Within PBE, a neutral Mg antisite on the La site (18-fold site) in hexagonal Mg₁₇La₂ (P6₃/mmc, no. 194) (38-atom simulation cell, La-rich chemical potentials) is found to have a defect formation enthalpy ΔHf of 1.7 eV.

A neutral N vacancy defect (next to 6 Zr) in trigonal HfZrN₂ (P-3m1, no. 164) (32-atom host supercell, chemical potentials taken from the elemental phases) was studied in SevenNet-l3i5 (machine-learned potential), where its defect formation enthalpy ΔHf equals 3.3 eV.

Within PBEsol, a neutral B vacancy defect (site 2 of 3) in monoclinic FeAl₂B₆ (C2/m, no. 12) (27-atom host supercell, chemical potentials taken from the elemental phases) is found to have a defect formation enthalpy ΔHf of 1.9 eV.

Within PET-OMAD-S (machine-learned potential), a neutral As vacancy in Hf3As2S3 (P-62m) (24-atom cell, from the pure elements) is found to have a defect formation enthalpy ΔHf of 2.1 eV.

A neutral interstitial H atom in monoclinic In₅PAs₄ (Cm, no. 8) (30-atom host supercell, chemical potentials taken from the elemental phases) was studied in PET-OMat-S (machine-learned potential), where its defect formation enthalpy ΔHf equals 0.7 eV.

A neutral Nb vacancy defect (site 1 of 4) in orthorhombic HfTaNb₄N₆ (Amm2, no. 38) (24-atom host supercell, chemical potentials taken from the elemental phases) was studied in PBEsol, where its defect formation enthalpy ΔHf equals 3.1 eV.

A neutral Ge antisite on the Si site in monoclinic Ge₆Si (C2/m, no. 12) (56-atom simulation cell, Si-rich chemical potentials) was studied in LDA (remark: doubtful: it includes the strain energy of another functional's geometry), where its defect formation enthalpy ΔHf equals -0.2 eV.

Within WC, a neutral interstitial H atom in diamond cubic Si (32-atom host supercell, chemical potentials taken from the elemental phases) (remark: doubtful: it includes the strain energy of another functional's geometry) is found to have a defect formation enthalpy ΔHf of 1.4 eV.

A neutral As antisite on the Ga site (site 3 of 3) in triclinic GaAlAs₂ (P1, no. 1) (24-atom host supercell, chemical potentials taken from the elemental phases) was studied in LDA, where its defect formation enthalpy ΔHf equals 2.0 eV.

Within PBEsol, a neutral Ti antisite on the Ba site in cubic Ba₂ZrTiO₆ (Fm-3m, no. 225) (30-atom host supercell, chemical potentials taken from the elemental phases) is found to have a defect formation enthalpy ΔHf of 3.3 eV.

A neutral Li antisite on the Pd site in Heusler LiPd₂Ge (Fm-3m, no. 225) (32-atom host supercell, chemical potentials taken from the elemental phases) was studied in r2SCAN, where its defect formation enthalpy ΔHf equals 0.1 eV.

Within LDA, a neutral O interstitial in ScInN2 (P4/mmm) (32-atom cell, from the pure elements) (remark: doubtful: it includes the strain energy of another functional's geometry) is found to have a defect formation enthalpy ΔHf of -0.1 eV.